First-principles data

crystal & space group & case & functional & theoretical largest gap near E$_{F}$ [eV] & theoretical electronic gap between occupied and empty levels [eV] \\
\hline
monoclinic Cs$_{2}$AuCuSe$_{2}$ (cesium gold copper selenide) & C2/m, no. 12 & neutral O interstitial (O$_\text{i}$), 36 atoms/cell & HSE06 & 2.332 & 2.332 \\